Compound, Symmetry, Case, Theory, Remark, Enthalpy of formation [eV per atom]
In2Sb2SeTe5, -, sheet, PET-OMAD-S (machine-learned potential), -, -0.2
WTiCS, P-6m2, -, PBEsol, -, -0.8
Al2SeS, P-6m2, -, PBE+D4, -, -0.8
Na5FBr4, I4/mmm, -, PBE, -, -1.8
Bi2GaTl, P3m1, -, PET-OMat-S (machine-learned potential), -, 0.1
NiCoRu2Si8, R3m, -, RPBE, doubtful: it includes the strain energy of another functional's geometry, -0.3
NbLi8O6, R-3, -, r²SCAN, doubtful: it includes the strain energy of another functional's geometry, -2.2
Al5Cd, P2/m, -, MACE-MPA-0 (machine-learned potential), -, 0.1
Sc2GaN3, P4/mmm, -, PET-MAD-S 1.6 (machine-learned potential), -, -1.5
CdSiSb2, P3m1, -, LDA, -, 0.2
IrCoRu2Si8, R3m, -, SevenNet-l3i5 (machine-learned potential), -, -0.4
WPtS2Se2, P2/m, -, PBE, doubtful: it includes the strain energy of another functional's geometry, -0.2
CaGa6, Pm-3m, -, MACE-MPA-0 (machine-learned potential), -, 0.2
Al2Ga2N3P, Pm, -, PBE+D3(BJ), doubtful: it includes the strain energy of another functional's geometry, -0.7
GaYGe, P-62m, -, AM05, doubtful: it includes the strain energy of another functional's geometry, -0.6
GaIn3P4, Cm, -, r²SCAN, -, -0.4
KLaHfRuO6, F-43m, -, r²SCAN, doubtful: it includes the strain energy of another functional's geometry, -2.8
TiW6, Fmmm, -, PET-OMAD-S (machine-learned potential), -, 0.0
Ni2IrTa3, Pmma, -, PBE, -, -0.3
Zn5S3Se2, R3m, -, MACE-MPA-0 (machine-learned potential), -, -0.8
Sc4In3GaN8, Pm, -, MACE-MPA-0 (machine-learned potential), -, -0.8
MgCdGa4O8, F-43m, -, MACE-MPA-0 (machine-learned potential), -, -2.0
GdYO3, P3m1, -, MACE-MPA-0 (machine-learned potential), -, -3.6
Pb2Si4C3Ge3, P3m1, -, r2SCAN+rVV10, doubtful: it includes the strain energy of another functional's geometry, 0.5